First-principles data

| Formula | Space group | Method | Computed bandgap energy [eV] |
|---|---|---|---|
| CdZnSi2Se6 | R3 | HSE06@PBE | 1.17 |